Calculated properties

1. amorphous Al2O3 with 7.2 OH per 100 Å² of surface, reaction O-H* + MoO2Cl2 → O-MoO2Cl* + HCl at a full inhibitor layer of pyrrole (bound by pyrrole + OH* → C4H4N* + H2O; 2.7 per nm²), less one molecule per cell,, 1.11 nm² cell, gas at 10 Pa: transition-state theory on optB88-vdW//r2SCAN+rVV10 (remark: not checked against measurements; no saddle was found; one patch of a glass that a learned potential made; the products lie above the transition state; the slab has a lower form; with estimated vibrations) log10 of the reaction probability per surface collision at 400 °C -0.6
2. gas-phase ligand exchange between WF6 and BH3 to form WHF5 and BH2F: transition-state theory with Eckart tunneling on ωB97M-V//ωB97X-D3(BJ) (ωB97X-V for some structures) (remark: not checked against measurements) common logarithm of the limiting high-pressure reaction probability per collision at 100 °C -7.9, common logarithm of the limiting high-pressure reaction probability per collision at 200 °C -7.0, common logarithm of the limiting high-pressure reaction probability per collision at 300 °C -6.3, common logarithm of the limiting high-pressure reaction probability per collision at 400 °C -5.9